{"formula": "O substituting for N at the Σ5 (210)[001] symmetric tilt grain boundary in rock-salt TiN", "case": "one solute atom per 0.80 nm²", "xc": "RPBE", "remark": "not checked against measurements", "lowest segregation energy, referenced to a substitutional site in bulk TiN (negative values favour segregation) [eV]": -0.31}